DFT results

α-quartz O₂Si, defect pair of a substitutional Al impurity at the Si site and Li in an interstitial position, q = 0
functional: r2SCAN
remark: such values missed their lab check
ΔE_B(Si 2p) relative to the perfect crystal (initial state, mean of 2 atoms 3.7 Å from the defect centre): -0.59 eV
Si 2p E_B(defective) − E_B(pristine) in the initial-state picture for an atom 3.9 Å from the defect centre: 0.58 eV
Si 2p E_B(defective) − E_B(pristine) in the initial-state picture for an atom 4.0 Å from the defect centre: 0.34 eV